DFT results

We ran PBEsol on tetragonal BaBiCaF in P4/nmm, no. 129 and found that its C33 is 43.51 GPa, its C44 is 17.62 GPa, its Poisson's ratio (Hill) is 0.289, its polycrystalline longitudinal sound velocity is 3.114 km s⁻¹, its polycrystalline transverse sound velocity is 1.696 km s⁻¹ and its elastic Debye temperature θD is 182.4 K. We ran PBEsol on CsN3 in R-3m and found that its C33 is 28.67 GPa, its C44 is 1.85 GPa, its Poisson's ratio (Hill) is 0.404, its polycrystalline longitudinal sound velocity is 2.538 km s⁻¹, its polycrystalline transverse sound velocity is 1.019 km s⁻¹ and its elastic Debye temperature θD is 114.8 K. Experimentally, O4SSr (celestite, Pnma) has a Poisson's ratio of 0.38 (isotropic polycrystal average), a longitudinal speed of sound of 5.28 km/s (isotropic polycrystalline average) and a transverse speed of sound of 2.33 km/s (isotropic polycrystal average). When tetragonal O4SSr in I4_1/amd, no. 141 is calculated with r2SCAN, the C33 is 202.8 GPa, the C44 is 32.87 GPa, the Poisson's ratio (Hill) is 0.371, the polycrystalline longitudinal sound velocity is 5.228 km s⁻¹, the polycrystalline transverse sound velocity is 2.364 km s⁻¹ and the elastic Debye temperature θD is 329.4 K. When BaSr2Ca3 in P4/mmm is calculated with PBEsol, the C33 is 17.38 GPa, the C44 is 13.52 GPa, the ħω_p,c is 1.660 eV, the directionally averaged resistivity–mean free path product is 33.28 10⁻¹⁶ Ω m², the ρ0λ along c is 35.06 10⁻¹⁶ Ω m² and the Poisson's ratio (Hill) is 0.323.